orthorhombic Mg$_{2}$PdBi (space group Pmma, no. 51) was studied in r2SCAN, where its imaginary dielectric function ε$_{2}$ (interband only) at 3 eV equals 10 and its imaginary dielectric function ε$_{2}$ (interband only) at 5 eV equals 4.0.
Within r2SCAN, tetragonal IrPtAl$_{2}$ (space group P4/mmm, no. 123) is found to have an imaginary dielectric function ε$_{2}$ (interband only) at 0.5 eV of 41, an imaginary dielectric function ε$_{2}$ (interband only) at 0.75 eV of 33, an imaginary dielectric function ε$_{2}$ (interband only) at 1 eV of 28, an imaginary dielectric function ε$_{2}$ (interband only) at 1.25 eV of 17, an imaginary dielectric function ε$_{2}$ (interband only) at 1.5 eV of 11 and an imaginary dielectric function ε$_{2}$ (interband only) at 2 eV of 11.
orthorhombic Zr$_{6}$MoRh$_{5}$ (space group Cmmm, no. 65) was studied in r2SCAN, where its imaginary dielectric function ε$_{2}$ (interband only) at 0.5 eV equals 79, its imaginary dielectric function ε$_{2}$ (interband only) at 0.75 eV equals 43, its imaginary dielectric function ε$_{2}$ (interband only) at 1 eV equals 33, its imaginary dielectric function ε$_{2}$ (interband only) at 1.25 eV equals 31, its imaginary dielectric function ε$_{2}$ (interband only) at 1.5 eV equals 24 and its imaginary dielectric function ε$_{2}$ (interband only) at 2 eV equals 20.
Within r2SCAN+rVV10, Y2AgBi4 (space group P-4m2) is found to have an imaginary dielectric function ε$_{2}$ (interband only) at 0.5 eV of 60, an imaginary dielectric function ε$_{2}$ (interband only) at 0.75 eV of 32, an imaginary dielectric function ε$_{2}$ (interband only) at 1 eV of 25, an imaginary dielectric function ε$_{2}$ (interband only) at 1.25 eV of 20, an imaginary dielectric function ε$_{2}$ (interband only) at 1.5 eV of 13 and an imaginary dielectric function ε$_{2}$ (interband only) at 2 eV of 13.